ordered Sn₀.₂₅Ge₀.₅₆₂₅Si₀.₁₈₇₅ (P3m1) | PBE (remark: doubtful: it includes the strain energy of another functional's geometry) | formation energy 0.11 eV per atom
Ru3Ti (Immm) | PBE | formation energy -0.10 eV per atom
ordered Ta₀.₅Nb₀.₅Ru₃ (P4/mmm), +1.5% (100) biaxial strain, out-of-plane dimension fixed | PET-OMat-S (machine-learned potential) | energy relative to the unstrained cell 10.63 meV/atom | mean in-plane stress, positive in tension 7.422 GPa
AlGa₂B₃N₆ (Amm2) | LDA | theoretical smallest direct gap 2.707 eV
ordered Sn₀.₅Ge₀.₂₅Si₀.₂₅ (P3m1) | PBE | volume 28.9 Å³ per atom
PbGeCSe (R3m) | rev-vdW-DF2 | density of states within about 0.2 eV of the Fermi level 0.364 states/eV per atom | mean Fermi velocity 7.626 10⁵ m/s
TiO₂ (titanium dioxide) (P3₁21), +0.5% [112̄0] uniaxial strain | GFN1-xTB (tight binding) | energy relative to the unstrained cell 0.062 meV/atom | uniaxial stress, positive in tension 0.219 GPa
ordered Ta₀.₅Nb₀.₅N (P3̄m1) | PET-OMat-S (machine-learned potential) | lowest optical phonon at the zone centre (negative if imaginary) 102.6 cm⁻¹
AlGaO₃ (P2₁), +0.75% [100] uniaxial strain | GLLB-SC | electron effective mass 0.47 electron masses
ordered Ga₀.₅Al₀.₅ (Aem2) | PBE | density of states within about 0.2 eV of the Fermi level 0.167 states/eV per atom
VMnSi₂ (P2₁) | WC (remark: doubtful: it includes the strain energy of another functional's geometry) | formation energy -0.47 eV per atom
Al (Fm-3m) | PBEsol | density of states within about 0.2 eV of the Fermi level 0.384 states/eV per atom | mean Fermi velocity 14.93 10⁵ m/s | shear modulus (Hill average) 35.11 GPa | Young's modulus (Hill average) 92.31 GPa | elastic constant C11 122.2 GPa | elastic constant C12 63.29 GPa; vs experimental value: shear modulus 27 GPa (99.5% pure), Young's modulus 70 GPa (fcc), C11 106.8 GPa (single crystal, 298 K, adiabatic), C12 61 GPa (single crystal, 300 K)
GeSc₂SeTe₃ (Imm2), under biaxial strain of +4.5% in the (100) plane | r²SCAN | volume 30.2 Å³ per atom
YGa₃N₄ (P4̄3m) | GFN1-xTB (tight binding) | volume 11.6 Å³ per atom
Nb2Mo2Se5S (Pm), +0.8% biaxial strain in the (001) plane | PET-OMAD-S (machine-learned potential) | volume 18.6 Å³ per atom
In₃BP₂As₂ (Pmm2) | PET-OMAD-S (machine-learned potential) | formation energy -0.01 eV per atom